First-principles data

Ba3Rh7In2 in R-3m by r2SCAN meta-GGA => mean Ba Bader volume 22.8 Å3, mean Rh Bader volume 20.2 Å3, mean In Bader volume 17.2 Å3
tetragonal ScMg2Rh4In intermetallic in P4/mmm by r2SCAN meta-GGA => mean Sc Bader volume 9.8 Å3, mean Mg Bader volume 5.2 Å3, mean Rh Bader volume 22.1 Å3, mean In Bader volume 15.8 Å3
Zr3VSe6 in R-3 by r2SCAN meta-GGA => mean Zr Bader volume 13.9 Å3, mean V Bader volume 11.7 Å3, mean Se Bader volume 29.3 Å3
triclinic FeO8P2Ti in P1 by r2SCAN+U => mean Fe Bader volume 10.4 Å3, mean Ti Bader volume 6.8 Å3, mean P Bader volume 2.8 Å3, mean O Bader volume 15.3 Å3
cubic hafnium zinc oxide Hf6Zn6O in Fd-3m by r2SCAN meta-GGA => mean Hf Bader volume 17.1 Å3, mean Zn Bader volume 16.0 Å3, mean O Bader volume 10.6 Å3
monoclinic LaAuGa intermetallic in C2/m by r2SCAN meta-GGA => mean La Bader volume 22.3 Å3, mean Au Bader volume 27.4 Å3, mean Ga Bader volume 20.9 Å3
C8H24N2O4S in P42/nmc by r2SCAN+rVV10 => mean C Bader volume 9.4 Å3, mean H Bader volume 5.4 Å3, mean O Bader volume 16.0 Å3, mean N Bader volume 7.2 Å3, mean S Bader volume 3.5 Å3
orthorhombic magnesium manganese iron oxide Mg14MnFeO16 in Pmmm by r2SCAN+U => mean Mg Bader volume 4.5 Å3, mean Mn Bader volume 9.0 Å3, mean Fe Bader volume 8.8 Å3, mean O Bader volume 13.9 Å3
orthorhombic Cr5Mn6Al intermetallic in Cmmm by r2SCAN meta-GGA => mean Cr Bader volume 13.8 Å3, mean Mn Bader volume 14.7 Å3, mean Al Bader volume 13.5 Å3
monoclinic copper titanium sulfide Cu2TiS3 in Cc by r2SCAN meta-GGA => mean Cu Bader volume 13.4 Å3, mean Ti Bader volume 10.6 Å3, mean S Bader volume 24.7 Å3
NiCr11S16 in C2/m by r2SCAN meta-GGA => mean Ni Bader volume 10.5 Å3, mean Cr Bader volume 9.7 Å3, mean S Bader volume 21.7 Å3
Rb4PaU3S12 in Im-3m by r2SCAN+rVV10 => mean Rb Bader volume 27.9 Å3, mean Pa Bader volume 18.4 Å3, mean U Bader volume 18.2 Å3, mean S Bader volume 31.5 Å3